First-principles data

[HSE06@PBE] zinc-blende ZnS, under +2.25% shear between [001] and [110]: calculated bandgap energy = 3.35 eV; vs expt.: unstrained ZnS (sphalerite, F-43m): band gap 3.54 eV (298 K)